{"formula": "Sr3HgF8", "sg": "Pm-3m", "xc": "B3LYP", "computed band gap [eV]": 5.37}